* Cl4O4ScV3 (Fmm2, orthorhombic): LDA (remark: doubtful: it includes the strain energy of another functional's geometry) energy of mixing from ScOCl and VOCl in the Pmmn structure 15.58 meV/atom